Calculated properties

Crystal, Symmetry, Method, Remark, ΔEf [eV per atom]
MnCo₃Ni₂, Amm2, r2SCAN, doubtful, 0.0
La₂GaTe, R-3m, N12, -, -1.0
Hf2InO, P63/mmc, LDA, doubtful: it includes the strain energy of another functional's geometry, -1.5
TaMn4Al3, P4/mmm, rSCAN, doubtful: it includes the strain energy of another functional's geometry, -0.2
TiNb2MoS8, Imm2, r²SCAN+D3(BJ), -, -1.2
HfAl₁₂, Fm-3m, PET-OMAD-S (machine-learned potential), -, 0.7
Nb₃Ru, P4/mmm, MACE-MPA-0 (machine-learned potential), -, -0.2
Ba₄SbAsBr₂, I-4m2, LDA, -, -1.8